At the B1WC level, Cd substituting for Cu in RbCuO (I4/mmm) (1 in 12) shows a calculated width of the largest electronic gap close to E_F of 0.959 eV, a calculated HOMO-LUMO gap of 0.926 eV, a total spin moment m_s of the cell of 0.998 μ_B and a maximum spin magnetic moment on a single atom of 0.159 μ_B. At the vdW-DF3-opt2 level, CaPt3B (P-6m2, no. 187) shows a density of states within about 0.4 eV of the Fermi energy of 0.220 states/eV per atom. According to LDA, SrSn5(010) surface (Immm, no. 71) (10.4 Å thin film) (remark: doubtful) has a density of states within about 0.2 eV of the Fermi energy of 0.561 states/eV per atom. According to r²SCAN, WAu9Sn2 (R3) (far pair) (remark: doubtful) has a defect–defect interaction energy (negative if attractive) of -0.417 eV. At the rev-vdW-DF2 level, HfPdAgAl (F-43m) shows a ΔE_f of -0.51 eV/atom. According to LDA, AuAs2OF11 (P1, no. 1) (close dopant pair) (remark: doubtful: it includes the strain energy of another functional's geometry) has a defect–defect interaction energy (negative if attractive) of 0.749 eV. At the HSE06 level, Mn substituting for Mo in ZrMoZn4 (F-43m) (1 in 4) shows a substitutional energy of -0.57 eV. At the HSE06 level, a neutral Ca-on-Zn antisite in CaZnGa3 (I-4m2) (25-atom cell) shows a density of states within about 0.4 eV of the Fermi energy of 0.192 states/eV per atom. At the r²SCAN level, a neutral Cu vacancy in Pt2CuIn (I4/mmm) (32-atom cell) shows an average outward displacement of the defect's nearest neighbors of -0.015 Å and a maximum change in position of a host atom of 0.115 Å. At the PBEsol level, a Sn-for-Mg substitution (next to 2 Cu, 2 La and 8 Mg) in Mg4LaCu (P-62m, no. 189) (site fraction 1/24) (remark: doubtful) shows a substitutional energy of -1.25 eV. According to LDA, Ir3Ni(100) surface (I4/mmm, no. 139) (5.6 Å thin film) (remark: doubtful: it includes the strain energy of another functional's geometry) has a surface energy σ of 3.63 J/m². According to PBEsol+DMFT, a Pb-for-Ti substitution in Ti2AlN MAX phase (x_Pb = 25%) has a largest persistent d-electron local moment in the paramagnet of 0.175 μ_B and a maximum instantaneous local moment of a d shell of 1.567 μ_B. According to SOGGA11-X, a Ge-for-Zn substitution (site 2 of 3) in Zn3Mo2O9 (P21/m, no. 11) (site fraction 1/6) has a calculated width of the largest electronic gap close to E_F of 5.225 eV and a calculated HOMO-LUMO gap of 5.225 eV. According to r²SCAN, Ba4Sn3GeO12 (P1, no. 1) (remark: doubtful: the cell and its end members may not have kept one structure) has an enthalpy of mixing ΔH_mix from the P212121 end members BaGeO3 and BaSnO3 of 12.27 meV per atom. At the PBEsol level, a neutral Sr vacancy in Sr3MgY3S8 (R-3m) (30-atom cell) shows a density of states within about 0.4 eV of the Fermi energy of 0.002 states/eV per atom. According to r2SCAN-L, Ti3Co (Imm2) has a density of states within about 0.2 eV of the Fermi energy of 1.132 states/eV per atom and an avg. Fermi velocity v_F of 1.699 10⁵ m/s. At the PET-OMat-S (machine-learned potential) level, NbFeNi2 (I4/mmm) (remark: without LO-TO splitting) shows a maximum zone-center phonon frequency (no LO-TO splitting) of 243 cm⁻¹. At the HSE06 level, Sr3YZn4(110) surface (P4/mmm, no. 123) (7.9 Å thin film) (remark: doubtful) shows a density of states within about 0.2 eV of the Fermi energy of 0.794 states/eV per atom. At the HSE12s level, Rb2HOCl(010) surface (P21/m, no. 11) (6.6 Å thin film) shows a calculated energy band gap of 4.40 eV. At the HSE06 level, a neutral Cu-on-Ga antisite (site 3 of 3) in Sr2IrCu3Ga4 (P-4m2, no. 115) (30-atom host supercell, chemical potentials taken from the elemental phases) (remark: doubtful: it includes the strain energy of another functional's geometry) shows a formation energy of 1.24 eV. According to PBEsol, Co3Ga2Al (P4/mmm, no. 123) has a length of lattice vector a of 2.837 Å and a lattice parameter c of 8.484 Å. At the HSE06 level, the (100) surface of Ta2SnSe4 (Imm2) (5.1 Å film) (remark: doubtful) shows an electron work function of 4.56 eV. According to HSE06, Ni7Ge2Si (I4/mmm, no. 139) (remark: doubtful: it includes the strain energy of another functional's geometry) has a ΔE_f of -0.27 eV/atom. According to HSE06, MgCdZn2Te4(11-20) surface (P3m1, no. 156) (4.4 Å thin film) has a calculated lowest direct band-gap energy E_dir of 3.410 eV.